Computed values

When CoPtSi2 (Pmc21) is calculated with PET-OMat-S (machine-learned potential), the bulk modulus B is 183 GPa.
When Sn2GeSTe2 (P3m1) is calculated with DFT-HSE06, the calculated minimum vertical band gap is 0.319 eV.
When the (11-20) MgHg2S2Se surface (P3m1) (slab thickness = 4.2 Å) is calculated with DFT-HSE06, the calculated minimum vertical band gap is 3.321 eV.
When a neutral Li interstitial in GaAl2PAs2 (P3m1) (24-atom cell, from the pure elements) is calculated with r2SCAN+D3(BJ) (remark: doubtful: it includes the strain energy of another functional's geometry), the formation energy E_f is 0.48 eV.
When substitutional tin on the niobium site (SnNb) in Ta2NbWMo2 (Cmm2) (on 1 of 4 sublattice sites) is calculated with DFT-PBEsol, the N(E) within ~0.4 eV of EF is 0.681 states/eV per atom.
We ran DFT-PBE on ScAlN2 (P3m1) and found that its lattice parameter a is 3.340 angstrom and its length of lattice vector c is 5.210 angstrom.
We ran DFT-PBEsol on the (100) TiNbO4 surface (Cmmm) (slab thickness = 9.9 Å) and found that its N(E) within ~0.2 eV of EF is 0.439 states/eV per atom.
When the (010) surface of NaCoF4 (Cmmm) (14.2 Å film) is calculated with DFT-PBEsol, the largest atomic spin magnetic moment is 2.940 Bohr magnetons.
When the (11-20) MgCdZnO3 surface (P3m1) (slab thickness = 7.8 Å) is calculated with DFT-PBE, the mean distance to the closest neighbouring atom is 1.954 angstrom, the separation of the film's two opposite outermost atomic planes is 8.477 angstrom and the shortest interatomic contact is 1.769 angstrom.
Experimentally, Si3N4 (amorphous) has an electron affinity of 2.1 eV. When the (0001) beta-trisilicon tetranitride surface (P63/m) (slab thickness = 4.4 Å) is calculated with PW91, the electron affinity χ is 4.69 eV.
When a sheet of Hf2Se3S is calculated with DFT-PBEsol, the ionization potential is 5.60 eV.
When CrFeCoSi (F-43m) is calculated with PET-OMat-S (machine-learned potential), the formation energy from the elements is -0.24 eV per atom.
We ran DFT-HSE06 on a sheet of tungsten(IV) selenide (WSe2) and found that its calculated largest gap near EF is 2.086 eV and its calculated energy gap between occupied and unoccupied states is 2.086 eV.
When substitutional tungsten on the tantalum site (W_Ta) in VTaC2 (R-3m) (on 1 of 7 sublattice sites) is calculated with AM05 (remark: doubtful: it includes the strain energy of another functional's geometry), the substitution energy is 1.49 eV.
We ran PBE+D3(BJ) on a sheet of W2MoS5Se (Cm) (2 layers) (remark: doubtful) and found that its ionization potential is 5.44 eV.
When the (10-10) Fe2P-type Pt2Ge surface (slab thickness = 17.7 Å) is calculated with DFT-r2SCAN, the N(E) within ~0.2 eV of EF is 0.257 states/eV per atom.